Computed values

| Formula | Case | Functional | Remark | C_Q(¹⁷O) [MHz] |
|---|---|---|---|---|
| a-InGaZnO₄ model prepared by cooling at 3 K/ps | O atom (bonded to 1 Ga and 3 Zn; 2.79 Å from the defect) at an O vacancy holding one H (charge +1; as H on metal; the missing O was bonded to 2 Ga and 1 Zn; nearest metals Ga at 1.8 Å, Ga at 2.0 Å, Zn at 2.7 Å, Zn at 2.9 Å and Zn at 3.2 Å) | HSE06 on r²SCAN geometries | such values missed their lab check; a learned potential made the glass | 2.64 |